amorphous InGaZnO4 (a-InGaZnO4), O atom (bonded to 1 In, 1 Ga and 2 Zn at 1.93 to 2.15 Å), defect-free quenched configuration #3 by DFT (r2SCAN) (remark: such values missed their lab check; a learned potential made the glass) -> quadrupole coupling C_Q of ¹⁷O 2.67 MHz, field-gradient asymmetry η 0.56